DFT results

RPA+ on HSE06's orbitals gives diffusion of interstitial K in HfSiO4 (zircon-type, q = +1) (remark: this method missed its lab check) an E_mig for diffusion along [0 0 1] of 0.04 eV.
r²SCAN gives the (01-12) facet of strontium molybdenum oxide Sr3MoO6 (space group R-3, rhombohedral) (outermost layer Sr, subsurface 2 O and Sr) a calculated surface gap of 2.91 eV.